First-principles data

| compound | space group | system | functional | remark | result | measured |
|---|---|---|---|---|---|---|
| Al6Au2Pd(001) surface | Immm | thickness t = 6.3 Å | HSE | doubtful | density of states N(E) averaged over approximately EF ± 0.2 eV 0.338 states/eV per atom | - |
| LiPVO4F | P-1 | Mo_V (site 1 of 2), 25% Mo doping | HSE | doubtful: differences from other cells or methods may come from unequal k-meshes, smearings or other settings | largest local magnetic moment (spin contribution) 1.974 μB | - |
| SnInZr | Cmcm | - | v2-sregTM | - | calculated band-gap energy 0.00 eV | - |
| MgRhCu2 | P4/mmm | neutral N interstitial, 32-atom cell | GGA-PBEsol | - | density of states N(E) averaged over approximately EF ± 0.4 eV 0.416 states/eV per atom | - |
| Hf2TiS2Se4 | P-3m1 | - | DFT-LDA | - | density of states N(E) averaged over approximately EF ± 0.4 eV 0.276 states/eV per atom | - |
| VLaO4 | I4_1/a | Cl_O, 6.25% Cl doping | GGA-PBEsol | - | M_tot per cell 1 μB; largest local magnetic moment (spin contribution) 0.622 μB | - |
| Y5Bi4S | I4/m | - | r2SCAN+SOC | doubtful: it includes the strain energy of another functional's geometry | ΔEf -1.30 eV per atom | - |
| Ga2Pt3Sr | P6/mmm | neutral V_Sr, simulation box of 36 atoms | GGA-PBEsol | - | density of states N(E) averaged over approximately EF ± 0.4 eV 0.316 states/eV per atom | - |
| TaTi2ZrN4 | P2/m | vanadium atom occupying a Ta lattice site, sublattice concentration 1/4 | r²SCAN | - | energy of substitution -0.48 eV | - |
| AuTa4SiC2 | P-6m2 | neutral V_Au, relative to the pure elements, supercell of 32 atoms | GGA-PBEsol | - | formation energy 2.45 eV | - |
| AuNi2PtSc4 | R-3m | - | MVS | - | density of states N(E) averaged over approximately EF ± 0.2 eV 0.622 states/eV per atom | - |
| Zn2Ag2TeO6(010) surface | C2/m | thickness t = 9.2 Å | HSE | - | calculated band-gap energy 2.39 eV | - |
| In4Ga3Sb7 | I-4m2 | - | HSE | - | calculated largest spacing between adjacent energy levels near the Fermi level 0.349 eV; calculated ε(lowest unoccupied) − ε(highest occupied) 0.349 eV | - |
| Ti3Mo2Zn | P4/mmm | (101) surface, 9.0 Å film | r²SCAN | - | nearest-neighbor distance averaged over all atoms 2.586 Å; geometric slab thickness excluding atomic radii 7.562 Å; closest atom–atom distance 2.460 Å | - |
| AlIrRuTi | - | thin film exposing the (110) face, ~11 Å thick, outermost Al replaced by Tl | HISS | doubtful: this k-mesh is coarse for a metal | E_vac − EF 4.45 eV | - |
| AlBN2 | P-4m2 | neutral V_N (next to 4 Al), relative to the pure elements, supercell of 32 atoms | MACE-MPA-0 (machine-learned potential) | - | formation energy 5.28 eV | - |
| MnSc5Mg3Si6 | Amm2 | near configuration | GGA-PBEsol | - | density of states N(E) averaged over approximately EF ± 0.4 eV 0.509 states/eV per atom; near-EF spin polarization -2.15 %; M_tot per cell 4.301 μB; largest local magnetic moment (spin contribution) 2.450 μB; pairwise interaction energy ΔE_int (positive = repulsive) -0.417 eV | - |
| cristobalite-type PNO | I2_12_12_1 | neutral O_i, relative to the pure elements, supercell of 48 atoms | optB86b-vdW | doubtful: it includes the strain energy of another functional's geometry | formation energy 1.02 eV | - |
| Au6Pd2Hf | - | thin film exposing the (100) face, approximately 12 Å thick, indexed in the ordered unit cell, with Cu on the outermost Au sites | HSEsol | - | density of states N(E) averaged over approximately EF ± 0.2 eV 0.319 states/eV per atom | - |
| hexagonal GaTe | P6_3/mmc | Be_Ga, sublattice concentration 1/16 | DFT-LDA | - | energy of substitution 0.52 eV | - |
| AlZn2Cu5 | I4/mmm | - | r²SCAN | - | calculated band-gap energy 0.00 eV | - |
| Be2Cl3I | Cm | neutral I_Cl (site 2 of 3), simulation box of 36 atoms | rVV10 | - | calculated largest spacing between adjacent energy levels near the Fermi level 4.606 eV; calculated ε(lowest unoccupied) − ε(highest occupied) 4.606 eV | - |
| Ga3In3N2As4 | Cm | O_N, sublattice concentration 1/6 | r²SCAN | doubtful | energy of substitution -1.93 eV | - |
| Ba4SiCl4 | C2/m | - | WC | doubtful: it includes the strain energy of another functional's geometry | ΔEf -1.83 eV per atom | - |
| Ca3ZnAl3Sn2 | P-62m | - | GGA-PBEsol | - | second-order elastic constant C33 91.40 GPa; second-order elastic constant C44 46.84 GPa; Poisson's ratio νH in the Hill approximation 0.224; polycrystalline longitudinal sound velocity 5.026 km/s; transverse elastic wave velocity in the polycrystal 2.997 km/s; Debye temperature from elastic constants 349.1 K | - |
| In3RhIr2Mg3(10-10) surface | P-62m | thickness t = 6.6 Å | HISS | - | density of states N(E) averaged over approximately EF ± 0.2 eV 0.313 states/eV per atom | - |
| Zn2CdS2Te | P3m1 | neutral Li_i, relative to the pure elements, supercell of 24 atoms | r²SCAN | - | formation energy 0.28 eV | - |
| PbWO4 | P2_13 | Te_W, sublattice concentration 1/4 | HSE | - | calculated largest spacing between adjacent energy levels near the Fermi level 4.038 eV; calculated ε(lowest unoccupied) − ε(highest occupied) 4.038 eV | undoped PbWO4 (scheelite, I41/a): band gap = 3.9 eV |
| AlZn2AgLa4(10-10) surface | R-3m | thickness t = 4.6 Å | r2SCAN+SOC | doubtful: it includes the strain energy of another functional's geometry | surface energy σ 0.93 J/m² | - |
| Cu9AuPt2 | P4/mmm | neutral V_Cu (site 2 of 4), simulation box of 48 atoms | r2SCAN+SOC | - | density of states N(E) averaged over approximately EF ± 0.4 eV 0.352 states/eV per atom | - |
| cubic SrTiO3 | Pm-3m | Si substituting for Ti, 1 in 8 | r²SCAN | - | lattice constant a 3.877 Å; mean dopant-site bond length (CN = 6) 1.842 Å; change in cell volume per atom -2.273 % | - |
| In8Te3Se3S2 | Pm | neutral S_In (site 8 of 8), simulation box of 32 atoms | BEEF-vdW | - | M_tot per cell 0.994 μB; largest local magnetic moment (spin contribution) 0.315 μB | - |